Calculated properties

## gas-phase protolysis Cu(P(CH3)3)Cp + HI → Cu(P(CH3)3)I + CpH
transition-state theory with Eckart tunneling on r2SCAN-D4//ωB97X-D3(BJ) results
remark: the same calculation in ωB97M-V missed its lab check on rates
log10 of the rate constant in cm³ molecule⁻¹ s⁻¹ (100 °C, high-pressure limit): -14.5
log10 of the rate constant in cm³ molecule⁻¹ s⁻¹ (200 °C, high-pressure limit): -14.4
log10 of the rate constant in cm³ molecule⁻¹ s⁻¹ (300 °C, high-pressure limit): -14.3
log10 of the rate constant in cm³ molecule⁻¹ s⁻¹ (400 °C, high-pressure limit): -14.2

## monoclinic ZrO2 (P21/c), Al on Zr's site next to Hf on Zr's site, charge 0, spin 1/2, about C1 symmetry, nucleus: O with 1 Al at 2.11 Å and 2 Zr at 2.32 to 2.33 Å, with the most spin
r2SCAN on HSE06 geometries results
remark: a lower, rearranged state exists
quadrupole coupling eQVzz/h of ¹⁷O: -13.3 MHz
net spin on the atom (in its Voronoi cell): 0.814 electrons

## AlN(10-10) with one OH on each top Al and one H on each top N, after adsorption of 6.5 HCl per nm², periodic surface cell, 0.93 nm² in area
r2SCAN+rVV10 results
remark: a rebuilt layer, which a real surface needn't reach; from a provisional projection; the starting surface has a lower form
mean ICOHP of the intact back bonds to Al before the modification (surface N bonded to 1 H of the added atoms): -5.68 eV
mean ICOHP of the intact back bonds to Al after the modification (surface N bonded to 1 H of the added atoms): -5.49 eV

## polar orthorhombic (Pca21) Hf0.5Zr0.5O2 with Gd on 6.25% of the cation sites, Si on 3.12% of the cation sites and compensating vacancies on 1.56% of the O sites, stress-free, one quasi-random Zr15Hf14Gd2SiO63 cell
PBEsol results
mean static permittivity (at fixed strain): 25.8
static permittivity along the long axis a (at fixed strain): 21.7
static permittivity along b (at fixed strain): 27.4
static permittivity along the polar axis c (at fixed strain): 28.1

## the gas-phase protolysis Ir(acac)3 + HI → Ir(acac)2I + Hacac, Hacac: acetylacetone (enol), acac: acetylacetonate
r2SCAN-D4//ωB97X-D3(BJ) results
remark: the same calculation in ωB97M-V missed its lab check on activation energies
activation enthalpy at 298 K (from separated reactants, singlet path): 89.3 kJ/mol

## clean (100) surface of germanium with p(2×2) ordering of buckled dimers, surface Ge atom (bonded to 3 Ge, and to S of the adsorbate; 0.7 Å below the adsorbate-free surface's top heavy atom) beside intact adsorbed MeSH, surface coverage 0.78 nm⁻²
HSE06 ΔSCF on r2SCAN+rVV10 geometries results
remark: its lab check passed, but had no case like this; a 3p hole stands in for the 3d one
core-level Ge 3d5/2 binding energy (from the vacuum level of the adsorbate-free surface, calibrated to one measured line): 34.19 eV
core-level Ge 3d5/2 binding-energy shift (relative to the substrate's own line): 0.36 eV

## a-In–Ga–Zn–O with cation ratio In:Ga:Zn = 1:1:2, O atom (bonded to 1 In, 1 Ga and 2 Zn at 1.82 to 2.26 Å), defect-free, melt-quenched sample 8
r2SCAN with semicore states results
remark: such values missed their lab check; a learned potential made the glass
quadrupole coupling C_Q of ¹⁷O: 4.63 MHz

## a-InGaZnO₄ surface at a coverage of 6.9 OH/nm², band of the Ga-O stretch of OH bonded to Ga (mixed with the Al-C stretch of CH3 bonded to Al; the higher in wavenumber of 2 such; 2 modes per cell) at the reacting site after the step O-H* + O-AlMe2* → (O)2AlMe* + CH4 (earlier: AlMe3 monomer binds at O-H and loses Me as CH4), computational cell 1.2 nm² in area
PBEsol results
remark: not checked against measurements; one small patch, and a learned potential made the glass; another conformer than in r2SCAN+rVV10; the product may have lower forms; rough, from few k-points
infrared intensity (per cell, summed over both in-plane directions): 300 km/mol